DFT results

When the initial uptake of GeCl4 with no inhibitor on Cl-terminated Si(100)-(2×1) (one Cl per dimer atom) vs. a-SiO2 (4.1 OH/nm²) (precursor pressure of 10 Pa) is calculated with transition-state theory on HSE06-D3(BJ)//r2SCAN+rVV10 (no better than guessing on published processes) (remark: r2SCAN+rVV10 missed its lab check on sticking probabilities; first steps on ideal surfaces, not a film's selectivity; one patch of a glass that a learned potential made; the limits are for a further step that takes 1 s or no time; the reference surface relaxed to a lower form; the slab has a lower form; this approach missed its lab check on selectivity; uptake on Cl-terminated Si may be too high; uptake on SiO2 may be too high), the lower bound of the common logarithm of the Cl-terminated Si to SiO2 uptake-rate ratio at T = 400 °C is -18.2, the lower bound of the common logarithm of the Cl-terminated Si to SiO2 uptake-rate ratio at T = 500 °C is -17.5, the lower bound of the common logarithm of the Cl-terminated Si to SiO2 uptake-rate ratio at T = 600 °C is -16.9, the upper limit of log10 selectivity (ratio of uptake rates) for Cl-terminated Si over SiO2 at 400 °C is -10.8, the upper limit of log10 selectivity (ratio of uptake rates) for Cl-terminated Si over SiO2 at 500 °C is -9.3 and the upper limit of log10 selectivity (ratio of uptake rates) for Cl-terminated Si over SiO2 at 600 °C is -8.1.